{"formula": "4H-SiC", "sg": "P63mc", "case": "Cl on C's site next to Sc on Si's site, 4H polytype, charge +1, spin 1/2, on the quasi-cubic site of C and the quasi-cubic site of Si, about Cs symmetry, nucleus: C with 4 Si at 1.87 to 1.89 Å, 3.1 Å from the atom with the most spin", "xc": "DD-PBE0 on HSE06 geometries", "isotropic ¹³C hyperfine coupling a [MHz]": 29.5, "axial ¹³C hyperfine coupling b (A∥ = a + 2b) [MHz]": 1.42, "net spin on the atom (in its Voronoi cell) [electrons]": 0.027}
{"formula": "C (carbon)", "sg": "Fd-3m, cubic", "case": "Be_C-V_C pair, charge -1, spin 1/2, about Cs symmetry, nucleus: C with 3 C at 1.51 to 1.53 Å and 1 Be at 1.74 Å, 4.02 Å from the atom with the most spin", "xc": "DD-PBE0 on HSE06 geometries", "isotropic ¹³C hyperfine coupling a [MHz]": 40.8, "axial ¹³C hyperfine coupling b (A∥ = a + 2b) [MHz]": 8.27, "net spin on the atom (in its Voronoi cell) [electrons]": 0.067}